With LDA, we obtain for Fe12Ce2P7 (P-6) a density of electronic states g(E) within roughly 0.4 eV on either side of the Fermi level of 0.947 states/eV per atom.

Calculations on neutral H at an interstitial site (H(i)) in AuSc4Se3 (P2/c) (32-atom cell) with r2SCAN+SOC yield a density of electronic states g(E) within roughly 0.4 eV on either side of the Fermi level of 0.496 states/eV per atom.

With HSE, we obtain for Sc3CaLi4 (Cmmm) a density of electronic states g(E) within roughly 0.4 eV on either side of the Fermi level of 0.877 states/eV per atom, a Hill-averaged shear modulus GH of 14.52 GPa, a modulus of elasticity (Hill average) of 37.62 GPa, a highest Γ-point phonon frequency of the simulation cell of 355.2 cm-1, a Poisson's ratio (Hill) of 0.296 and a longitudinal sound velocity vl (polycrystalline) of 5.272 km/s.

Calculations on Sn on the vanadium site (Sn(V)) in TiAl3-type Pt3V (1 in 9) with GGA-PBEsol yield a density of electronic states g(E) within roughly 0.4 eV on either side of the Fermi level of 0.925 states/eV per atom, a near-EF spin polarization of 8.88 % and a maximum site-projected spin moment of 0.401 μB.

Calculations on SnInMg6 (P4/mmm) with r²SCAN (remark: doubtful) yield a density of electronic states g(E) within roughly 0.4 eV on either side of the Fermi level of 0.423 states/eV per atom.

Calculations on P on the S site (PS) in Ag3GeS4 (I-42m) (1 in 16) with r2SCAN+D3(BJ)+SOC yield a density of electronic states g(E) within roughly 0.4 eV on either side of the Fermi level of 0.506 states/eV per atom.

With BLYP, we obtain for vanadium on the Ta site (site 1 of 2) in NbTa2Hf3C6 (P3m1) (1 in 6) a density of electronic states g(E) within roughly 0.4 eV on either side of the Fermi level of 0.274 states/eV per atom.

With HSE, we obtain for Sr2Pd2Si3Ge3 (C2) a density of electronic states g(E) within roughly 0.4 eV on either side of the Fermi level of 0.283 states/eV per atom.

With r2SCAN+rVV10, we obtain for CoCu2Al4 (R-3m) a density of electronic states g(E) within roughly 0.4 eV on either side of the Fermi level of 0.391 states/eV per atom, a near-EF spin polarization of -25.22 % and a maximum site-projected spin moment of 1.105 μB.

With optPBE-vdW, we obtain for Y8Pt3PSe4 (R-3m) a density of electronic states g(E) within roughly 0.4 eV on either side of the Fermi level of 0.636 states/eV per atom.

Calculations on N substituting for C in Ti3TaC2 (P63/mmc) (1 in 16) with vdW-DF3-opt1 yield a density of electronic states g(E) within roughly 0.4 eV on either side of the Fermi level of 0.603 states/eV per atom.

Calculations on a neutral Mo vacancy (VMo) in Al4Ir5Mo (P4/mmm) (40-atom cell) with OFR2 yield a density of electronic states g(E) within roughly 0.4 eV on either side of the Fermi level of 0.321 states/eV per atom.

Calculations on Pd3Co7 (P-6m2) with HSE yield a density of electronic states g(E) within roughly 0.4 eV on either side of the Fermi level of 0.428 states/eV per atom, a near-EF spin polarization of -44.11 % and a maximum site-projected spin moment of 2.253 μB.

Calculations on In on the Sn site (InSn) (site 1 of 2) in Sn2ReMoS8 (P1) (1 in 6) with r2SCAN+rVV10 yield a density of electronic states g(E) within roughly 0.4 eV on either side of the Fermi level of 0.342 states/eV per atom.

With GGA-PBEsol, we obtain for neutral Pt on the Co site (PtCo) in Pt2CoFe (Cm) (36-atom cell) a density of electronic states g(E) within roughly 0.4 eV on either side of the Fermi level of 0.993 states/eV per atom, a near-EF spin polarization of -40.87 %, a total spin magnetic moment of the cell of 47.61 μB and a maximum site-projected spin moment of 2.938 μB.

Calculations on a neutral Sr vacancy (VSr) in Zn4Pt4Sr3 (I-42m) (33-atom cell) with r²SCAN yield a density of electronic states g(E) within roughly 0.4 eV on either side of the Fermi level of 0.341 states/eV per atom.

With HSE, we obtain for Al on the Ga site (AlGa) in Ga2Ti6P (P-62m) (1 in 6) a density of electronic states g(E) within roughly 0.4 eV on either side of the Fermi level of 0.616 states/eV per atom.

With r²SCAN, we obtain for Lu on the Ba site (Lu(Ba)) (9-fold site) in V5Ba5O14 (P-3m1) (1 in 5) (remark: doubtful) a density of electronic states g(E) within roughly 0.4 eV on either side of the Fermi level of 0.295 states/eV per atom, a near-EF spin polarization of 26.25 %, a total spin magnetic moment of the cell of 4.607 μB and a maximum site-projected spin moment of 1.989 μB.

Calculations on neutral Ga on the Se site (GaSe) in GaCu2BaSe4 (I-42m) (32-atom cell) with r²SCAN yield a density of electronic states g(E) within roughly 0.4 eV on either side of the Fermi level of 0.285 states/eV per atom.

With HSE, we obtain for neutral Ar at an interstitial site (Ar(i)) in Nb5BaO8 (P4/m) (28-atom cell) a density of electronic states g(E) within roughly 0.4 eV on either side of the Fermi level of 0.129 states/eV per atom.

Calculations on Pd on the Pt site (PdPt) (site 1 of 3) in Ga3Pt4Ba2Sb (C222) (1 in 12) with r2SCAN+SOC yield a density of electronic states g(E) within roughly 0.4 eV on either side of the Fermi level of 0.404 states/eV per atom.

Calculations on Rh on the Ti site (RhTi) (15-fold site) in Ti5Ge3 (P63/mcm) (1 in 20) with HSE yield a density of electronic states g(E) within roughly 0.4 eV on either side of the Fermi level of 0.480 states/eV per atom.

With GGA-PBEsol, we obtain for Pt2FeTi (P4/mmm) (remark: doubtful) a density of electronic states g(E) within roughly 0.4 eV on either side of the Fermi level of 0.554 states/eV per atom, a near-EF spin polarization of -73.42 % and a maximum site-projected spin moment of 2.281 μB.

Calculations on Ti2IrRh5 (I4/mmm) with optPBE-vdW yield a density of electronic states g(E) within roughly 0.4 eV on either side of the Fermi level of 0.910 states/eV per atom and an alloy formation enthalpy from the Pm-3m parent compounds TiIr3 and TiRh3 of -3.407 meV/atom.

Calculations on Ta substituting for W (site 2 of 2) in W2TiMoSe8 (Cm) (1 in 4) with MS1 yield a density of electronic states g(E) within roughly 0.4 eV on either side of the Fermi level of 0.434 states/eV per atom.

Calculations on WC-type ZrSe with BEEF-vdW yield a density of electronic states g(E) within roughly 0.4 eV on either side of the Fermi level of 0.204 states/eV per atom.

With r2SCAN+D3(BJ)-ATM, we obtain for neutral Mg on the Pt site (MgPt) in Pt6Mg2B (Fm-3m) (36-atom cell) a density of electronic states g(E) within roughly 0.4 eV on either side of the Fermi level of 0.307 states/eV per atom.

With r²SCAN, we obtain for a neutral Mn vacancy (VMn) in Co2MnGe (P4/mmm) (32-atom cell) a density of electronic states g(E) within roughly 0.4 eV on either side of the Fermi level of 0.646 states/eV per atom, a near-EF spin polarization of -2.46 %, a total spin magnetic moment of the cell of 37.89 μB and a maximum site-projected spin moment of 3.343 μB.

Calculations on Sn2Ir (Fm-3m) with vdW-DF3-opt1 yield a density of electronic states g(E) within roughly 0.4 eV on either side of the Fermi level of 0.440 states/eV per atom.

With SOGGA11, we obtain for Ta on the vanadium site (Ta(V)) (15-fold site) in V3C (Cmcm) (1 in 18) a density of electronic states g(E) within roughly 0.4 eV on either side of the Fermi level of 0.576 states/eV per atom.

Calculations on a neutral Rh vacancy (VRh) (next to 3 Ga and 5 Sc) in GaRh3Sc2 (P-3m1) (36-atom cell) with GGA-PBEsol yield a density of electronic states g(E) within roughly 0.4 eV on either side of the Fermi level of 0.354 states/eV per atom.

Calculations on Ru on the Cr site (RuCr) in Cr2Ti (Fd-3m) (1 in 16) with GGA-PBEsol yield a density of electronic states g(E) within roughly 0.4 eV on either side of the Fermi level of 0.700 states/eV per atom.